Calculations on orthorhombic ordered Zr$_{0.25}$Ti$_{0.75}$Si (space group No. 36) ((100)-plane biaxial strain: +3%) with PET-OMat-S (machine-learned potential) yield an atomic volume of 16 Å³/atom. Calculations on orthorhombic ordered BaZr$_{0.5}$Ti$_{0.5}$O$_{3}$ (space group No. 38) ((100)-plane biaxial strain: +1%) with rigid-ion Morse (force field) (remark: doubtful) yield an atomic volume of 14 Å³/atom. Calculations on Si2C3 (space group Imma) with optB86b-vdW (remark: doubtful: the k-mesh, or the interpolation on it, may be too coarse) yield a density of states N(E) averaged over approximately E$_{F}$ ± 0.2 eV of 0.240 states/eV per atom. With GFN1-xTB (tight binding), we obtain for SnGeSi8 (space group R3m) (+1.5% biaxial strain in the (0001) plane, other dimensions held) a strain energy per atom of 5.621 meV per atom and a ⟨σ$_{∥}$⟩ (tension positive) of 2.495 GPa. Calculations on monoclinic CuZr (space group No. 8) ((100)-plane biaxial strain: +2%) with EAM (force field) (remark: doubtful: it relaxed to a cell whose proportions differ from the given one's by over 8%) yield an atomic volume of 19 Å³/atom. Calculations on a sheet of HfSTe (biaxial strain ε$_{∥}$ = +2.4%) with DFT (PBE) yield a strain energy per atom of 9.891 meV per atom and an average in-plane stress (tensile positive) of 1.662 N/m. Calculations on TaVC2 (space group P-6m2) (+1% uniaxial strain along [0001]) with DFT-LDA yield a density of states N(E) averaged over approximately E$_{F}$ ± 0.2 eV of 0.464 states/eV per atom, a strain energy per atom of 1.150 meV per atom and a uniaxial stress (tension positive) of 3.466 GPa. With AM05, we obtain for Ge2C3 (space group R-3m) a density of states N(E) averaged over approximately E$_{F}$ ± 0.2 eV of 0.189 states/eV per atom. With PET-OMat-S (machine-learned potential), we obtain for rhombohedral Li$_{3}$Ru$_{3}$PdO$_{8}$ (space group No. 166) a compression modulus of 101 GPa. With DFT (PBEsol), we obtain for cubic NaInO (space group No. 216) (remark: doubtful) a density of states N(E) averaged over approximately E$_{F}$ ± 0.2 eV of 0.143 states/eV per atom. Calculations on a sheet of SnS$_{2}$ (uniaxial ε = +1% along the shortest lattice translation) with PBEsol0 yield an ionisation energy of 7.8 eV. With SevenNet-l3i5 (machine-learned potential), we obtain for tetragonal CrFeB$_{2}$ (space group No. 109) an arithmetic mean of the Voigt and Reuss shear moduli of 116.9 GPa, a polycrystalline Young's modulus (Hill) of 304.5 GPa, an elastic stiffness constant C$_{11}$ of 364.9 GPa, an elastic stiffness constant C$_{12}$ of 231.7 GPa, an elastic stiffness constant C$_{13}$ of 189.5 GPa and an elastic stiffness constant C$_{33}$ of 360.1 GPa. With DFT (PBEsol), we obtain for monoclinic ordered Hf$_{0.25}$Zr$_{0.75}$N (space group No. 12) (ε_[100] = +1.2%, uniaxial) a unit-cell edge length a of 13.98 angstrom, a lattice parameter b of 3.243 angstrom, a cell parameter along the c axis of 10.60 angstrom, a ρ of 8.974 g/cm^3, a ⟨d$_{NN}$⟩ of 2.252 angstrom and a minimum first-shell coordination distance d$_{min}$ of Hf of 2.231 angstrom. With DFT (PBEsol), we obtain for monoclinic ordered Mg$_{0.375}$Cd$_{0.125}$Zn$_{0.5}$O (space group No. 6) an atomic volume of 12 Å³/atom. With r2SCAN meta-GGA, we obtain for orthorhombic YZnSn (space group No. 74) a density of states N(E) averaged over approximately E$_{F}$ ± 0.2 eV of 0.511 states/eV per atom. Calculations on monoclinic ordered Cd$_{0.5}$Zn$_{0.5}$WO$_{4}$ (space group No. 3) (ε_[100] = -1.2%, uniaxial) with PBE0@PBE yield a calculated minimum direct band gap of 5.434 eV.